rock salt GaN with Sc on 25% of the cation sites, stress-free, one quasi-random Ga36Sc12N48 cell by PBEsol (remark: the same calculation in r2SCAN+rVV10 missed its lab check) → relative energy with respect to the wurtzite phase 446.8 meV per formula unit
sphalerite-structure AlN:(Ca,Ta) with 25 at.% Ca and 12.5 at.% Ta relative to all cations, fully relaxed, single Al30Ca12Ta6N48 SQS by HSE06 on r²SCAN+rVV10 geometries (remark: not checked against measurements) → relative energy with respect to the wurtzite phase 56.8 meV per formula unit
B1-phase Al0.67Sc0.33N with Ga occupying 8.33% of cation sites, fully relaxed, single Al28Sc16Ga4N48 SQS by r²SCAN+rVV10 (remark: this method missed its lab check) → relative energy with respect to the wurtzite phase 140.2 meV per formula unit
(Mg, Zr) co-doped layered hexagonal GaN with 12.5% Mg and 12.5% Zr on the cation sites, layers held flat, fully relaxed, single Ga36Mg6Zr6N48 SQS by r2SCAN (remark: not checked against measurements) → relative energy with respect to the wurtzite phase 283.1 meV per formula unit
layered hexagonal (held flat) AlN with Cr on 4.17% of the cation sites, stress-free, one quasi-random Al46Cr2N48 cell by PBEsol (remark: not checked against measurements) → relative energy with respect to the wurtzite phase 149.1 meV per formula unit
layered hexagonal (held flat) Al0.75Sc0.25N with In on 12.5% of the cation sites, stress-free, one quasi-random Al30Sc12In6N48 cell by r²SCAN+rVV10 (remark: not checked against measurements) → relative energy with respect to the wurtzite phase 155.4 meV per formula unit
rock salt GaN with Er on 50% of the cation sites, stress-free, one quasi-random Ga24Er24N48 cell by r²SCAN+rVV10 (remark: this method missed its lab check) → relative energy with respect to the wurtzite phase 229.9 meV per formula unit
zinc blende AlN with Hf on 8.33% of the cation sites and C on 8.33% of the anion sites, stress-free, one quasi-random Al44Hf4C4N44 cell by LDA (remark: not checked against measurements) → relative energy with respect to the wurtzite phase 71.2 meV per formula unit
rock salt AlN with Ca on 8.33% of the cation sites and O on 8.33% of the anion sites, stress-free, one quasi-random Al44Ca4N44O4 cell by r²SCAN+rVV10 (remark: this method missed its lab check) → relative energy with respect to the wurtzite phase 310.6 meV per formula unit
zinc blende Al0.83Sc0.17N with Lu on 16.7% of the cation sites, stress-free, one quasi-random Al32Sc8Lu8N48 cell by HSE06 on r²SCAN+rVV10 geometries (remark: not checked against measurements) → relative energy with respect to the wurtzite phase 111.4 meV per formula unit
Y-doped zinc-blende Al0.67Sc0.33N (16.7% of cations replaced), fully relaxed, single Al24Sc16Y8N48 SQS by HSE06 on r²SCAN+rVV10 geometries (remark: not checked against measurements) → relative energy with respect to the wurtzite phase 159.3 meV per formula unit
layered hexagonal (held flat) GaN with Li on 4.17% of the cation sites and Zr on 8.33% of the cation sites, stress-free, one quasi-random Ga42Zr4Li2N48 cell by HSE06 on r²SCAN+rVV10 geometries (remark: not checked against measurements) → relative energy with respect to the wurtzite phase 365.2 meV per formula unit